Calculated properties

SOGGA predicts that V_Ti^{×} in intermetallic Ti2Ir3Pt3 [Pmmm, No. 47] (32 atoms per supercell) has a mean density of states in a window of roughly ±0.4 eV centred on EF of 0.582 states/eV per atom.
LDA gives AmO2 (americium dioxide) [Fm-3m, No. 225] (remark: doubtful) a mean density of states in a window of roughly ±0.4 eV centred on EF of 0.971 states/eV per atom and a spin polarisation in the vicinity of the Fermi level of 100 %.
r²SCAN predicts that Al_Pt (site 2 of 4) in intermetallic Pt9Zn2Sn [P4/mmm, No. 123] (on 1 of 18 sublattice sites) has a mean density of states in a window of roughly ±0.4 eV centred on EF of 0.529 states/eV per atom.
TASK predicts that Sc_La (3-fold site) in LaB2C [R-3m, No. 166] (on 1 of 6 sublattice sites) has a mean density of states in a window of roughly ±0.4 eV centred on EF of 0.230 states/eV per atom.
LDA gives Ir_Ge in hexagonal Mn3Ge (on 1 of 6 sublattice sites) a mean density of states in a window of roughly ±0.4 eV centred on EF of 1.544 states/eV per atom, a spin polarisation in the vicinity of the Fermi level of 1.39 %, a net μ_spin per cell of 37.16 μ_B and a largest single-site spin moment (m_max) of 2.216 μ_B.
r²SCAN gives Zr_Ta in intermetallic TaMo6 [R-3, No. 148] (on 1 of 5 sublattice sites) a mean density of states in a window of roughly ±0.4 eV centred on EF of 0.519 states/eV per atom.
r²SCAN gives Cd_Ir in A15 Mo3Ir (on 1 of 8 sublattice sites) a mean density of states in a window of roughly ±0.4 eV centred on EF of 0.997 states/eV per atom.
HSE predicts that intermetallic Fe3Co3PdNi9 [Pm, No. 6] has a mean density of states in a window of roughly ±0.4 eV centred on EF of 0.285 states/eV per atom, a spin polarisation in the vicinity of the Fermi level of -31.98 % and a largest single-site spin moment (m_max) of 3.407 μ_B.
r²SCAN predicts that intermetallic Mn4Co5Ni [P4/mmm, No. 123] has a mean density of states in a window of roughly ±0.4 eV centred on EF of 0.827 states/eV per atom, a spin polarisation in the vicinity of the Fermi level of 14.33 % and a largest single-site spin moment (m_max) of 3.283 μ_B.
r²SCAN predicts that La8As4PSe3 [R-3m, No. 166] has a mean density of states in a window of roughly ±0.4 eV centred on EF of 0.347 states/eV per atom.
optB88-vdW gives Zr6RhSb2 [P31m] a mean density of states in a window of roughly ±0.4 eV centred on EF of 0.860 states/eV per atom.
AM05 predicts that Pb_Si in CrB-type zirconium monosilicide (on 1 of 12 sublattice sites) has a mean density of states in a window of roughly ±0.4 eV centred on EF of 0.371 states/eV per atom.